Simulation summary

m-HfO2(-111)-supported Bi_5 cluster (bare support), lowest-energy geometry found, no chemical reaction with the support by rev-vdW-DF2 (remark: the same calculation in r2SCAN+rVV10 missed its lab check) → binding energy per atom relative to isolated adatoms (positive = bound) 1.32 eV, single-atom removal energy, referenced to an isolated adatom on the surface 0.88 eV, cluster binding energy per atom with respect to atoms in vacuum (> 0 if bound) 2.39 eV, splitting energy into 3-atom + 2-atom adsorbed clusters 0.99 eV
Cu cluster with 3 atoms on Pt(111), lowest-energy geometry found, no chemical reaction with the support by RPBE (remark: the same calculation in r2SCAN+rVV10 missed its lab check) → binding energy per atom relative to isolated adatoms (positive = bound) 0.10 eV, single-atom removal energy, referenced to an isolated adatom on the surface 0.26 eV, energy per atom relative to the bulk metal 0.15 eV, cluster binding energy per atom with respect to atoms in vacuum (> 0 if bound) 2.89 eV
Rh_n (n = 2) on an α-cristobalite SiO2(101) slab carrying 4.9 surface Si-CH3 units per nm², lowest-energy geometry found, no chemical reaction with the support by r²SCAN+rVV10 (remark: this method missed its lab check; an atom lies within the surface; rests on an intact structure that is metastable against reacting with the surface) → binding energy per atom relative to isolated adatoms (positive = bound) 0.36 eV, single-atom removal energy, referenced to an isolated adatom on the surface 0.71 eV
a 4-atom Co cluster on Rh(111), lowest form found, unreacted with the surface by PBEsol (remark: the same calculation in r2SCAN+rVV10 missed its lab check) → binding energy per atom relative to isolated adatoms (positive = bound) 0.52 eV, single-atom removal energy, referenced to an isolated adatom on the surface 0.66 eV, energy per atom relative to the bulk metal 0.89 eV, cluster binding energy per atom with respect to atoms in vacuum (> 0 if bound) 4.93 eV, splitting energy into 2-atom + 2-atom adsorbed clusters 1.26 eV
3-atom Au cluster on the TiN(111) surface terminated with a monolayer of NH substituting for the next N layer, lowest-energy geometry found, no chemical reaction with the support by RPBE (remark: the same calculation in r2SCAN+rVV10 missed its lab check; an idealized termination) → binding energy per atom relative to isolated adatoms (positive = bound) 0.49 eV, single-atom removal energy, referenced to an isolated adatom on the surface 1.08 eV, energy per atom relative to the bulk metal 0.83 eV, cluster binding energy per atom with respect to atoms in vacuum (> 0 if bound) 1.62 eV
4-atom Ir cluster on bare β-Si3N4(0001), lowest-energy geometry found, no chemical reaction with the support by HSE06+D3(BJ)//r²SCAN+rVV10 (remark: the same calculation in r2SCAN+rVV10 missed its lab check; the surface is metastable, as it has a lower form) → binding energy per atom relative to isolated adatoms (positive = bound) 0.17 eV, cluster binding energy per atom with respect to atoms in vacuum (> 0 if bound) 5.95 eV, splitting energy into 2-atom + 2-atom adsorbed clusters -0.53 eV
Zn_3 on single-layer WSe2, lowest-energy geometry found, no chemical reaction with the support by PBEsol (remark: the same calculation in r2SCAN+rVV10 missed its lab check) → binding energy per atom relative to isolated adatoms (positive = bound) 0.28 eV, single-atom removal energy, referenced to an isolated adatom on the surface 0.59 eV, energy per atom relative to the bulk metal 1.16 eV, cluster binding energy per atom with respect to atoms in vacuum (> 0 if bound) 0.42 eV
Rh_3 on single-layer WS2, lowest-energy geometry found, no chemical reaction with the support by rev-vdW-DF2 (remark: the same calculation in r2SCAN+rVV10 missed its lab check) → binding energy per atom relative to isolated adatoms (positive = bound) 0.56 eV, single-atom removal energy, referenced to an isolated adatom on the surface 0.95 eV, energy per atom relative to the bulk metal 2.56 eV, cluster binding energy per atom with respect to atoms in vacuum (> 0 if bound) 3.55 eV
Co_2 supported on Si(100)(2×1)-H, two H per dimer (one on each dimer atom), best structure found, including reacted configurations by r²SCAN+rVV10 (remark: this method missed its lab check; an atom lies within the surface; it reacts with the surface, and a lower structure may well be missing) → binding energy per atom relative to isolated adatoms (positive = bound) 0.04 eV, cluster binding energy per atom with respect to atoms in vacuum (> 0 if bound) 3.53 eV
Zn cluster with 6 atoms on W(110), lowest-energy geometry found, no chemical reaction with the support by r²SCAN+rVV10 (remark: this method missed its lab check; a larger cell may hold a lower, longer shape) → binding energy per atom relative to isolated adatoms (positive = bound) 0.26 eV, single-atom removal energy, referenced to an isolated adatom on the surface 0.41 eV, energy per atom relative to the bulk metal -0.54 eV, cluster binding energy per atom with respect to atoms in vacuum (> 0 if bound) 2.22 eV, splitting energy into 4-atom + 2-atom adsorbed clusters 0.59 eV, splitting energy into 3-atom + 3-atom adsorbed clusters 0.68 eV
Pd_n (n = 2) on O-precovered Ru(0001) (¼ ML O in hcp hollows, 2×2 periodicity), lowest-energy geometry found, no chemical reaction with the support by r²SCAN+rVV10 (remark: this method missed its lab check; the slab's magnetism may be an artefact) → binding energy per atom relative to isolated adatoms (positive = bound) 0.04 eV, single-atom removal energy, referenced to an isolated adatom on the surface 0.08 eV, cluster binding energy per atom with respect to atoms in vacuum (> 0 if bound) 3.73 eV
a 2-atom Pd cluster on bare α-Al2O3(0001), lowest form found, unreacted with the surface by PBEsol (remark: the same calculation in r2SCAN+rVV10 missed its lab check; the flat form isn't level) → binding energy per atom relative to isolated adatoms (positive = bound) 0.43 eV, single-atom removal energy, referenced to an isolated adatom on the surface 0.85 eV, energy per atom relative to the bulk metal 2.32 eV, cluster binding energy per atom with respect to atoms in vacuum (> 0 if bound) 2.13 eV